DFT results

At the r2SCAN+rVV10 level, MoSe6Sn2 (C2/m) shows an avg. NN distance at the Mo site (6 neighbors) of 2.602 Å.